First-principles data

## bond scission of adsorbed HCOO that gives CO₂* and H* on molybdenum (321)
r2SCAN+rVV10//rev-vdW-DF2 results
remark: not checked against measurements
energy of reaction with all species adsorbed separately: -0.53 eV

## cyclo[C(C(C)(CH₃))CHCHC(CH)CHCH](ads) + O(ads) → cyclo[C(C(C)(CH₃))CHCHC(C)CHCH](ads) + OH(ads) on Ru(101̄1)
RPBE//rev-vdW-DF2 results
remark: not checked against measurements
energy of reaction with all species adsorbed separately: 0.45 eV